tetragonal CsSrBi (space group P4/nmm), at 3 GPa by GGA-PBEsol → B_0 26 GPa
monoclinic C20H8S2 (space group P2_1/c), at 1.5 GPa by HSE06+D3(BJ) (remark: doubtful) → orientationally averaged effective hole mass (harmonic average) 2.988 m0
orthorhombic In3Se (space group Imm2), using the In3Te cell parameters by HSE → density of states N(E) averaged over approximately E_F ± 0.2 eV 0.262 states/eV per atom, mean Fermi velocity ⟨v_F⟩ 9.613 10⁵ m/s
BaMgAg5P2 (space group P4/mmm) by MACE-MPA-0 (machine-learned potential) → polycrystalline shear modulus in the Voigt-Reuss-Hill approximation 31.91 GPa, Young's modulus (Voigt–Reuss–Hill average) 82.56 GPa, stiffness matrix element C11 106.6 GPa, stiffness matrix element C12 45.21 GPa, stiffness matrix element C13 49.08 GPa, stiffness matrix element C33 100.7 GPa
LaMnSiN (space group P4/nmm), spins ferromagnetic by DFT-LDA → total magnetic moment per atom 0.29 μB/atom
monoclinic Ga3Al5PAs7 (space group Pm) by PBE0-1/3 → calculated minimum direct band gap 3.134 eV, median optical transition energy 6.428 eV
tetragonal TlAu2PO4 (space group I-42m) by r²SCAN → electron effective mass m* 0.50 m0
orthorhombic BiPb2NbO6 (space group Amm2) by GGA-PBEsol → V/N 16.8 Å³/atom
orthorhombic CsGaTe2 (space group Ama2), shear strain of +0.75% between the [100] and [001] directions by r²SCAN → electron effective mass m* 0.76 m0
rhombohedral Fe6IrGa (space group R-3m) by r²SCAN → total magnetic moment per atom 2.17 μB/atom
SiSe2 (space group Ibam), at 2 GPa by LAK → median optical transition energy 6.807 eV
orthorhombic Zr2Cu3AgSi4 (space group C222) by revTPSS → density of states N(E) averaged over approximately E_F ± 0.2 eV 0.233 states/eV per atom
orthorhombic TiMn2B4 (space group Immm) by GGA-PBEsol → heat of formation -0.74 eV atom⁻¹
rhombohedral Ti3TaC2N2 (space group R-3m) by N12 → density of states N(E) averaged over approximately E_F ± 0.2 eV 0.358 states/eV per atom
rhombohedral AgGaS2 (silver thiogallate) (space group R3m) by HSEsol → electron effective mass m* 0.31 m0
triclinic C8H10N2O6 (space group P1), at 1.5 GPa by GW (G0W0 from HSE06) → calculated minimum direct band gap 6.482 eV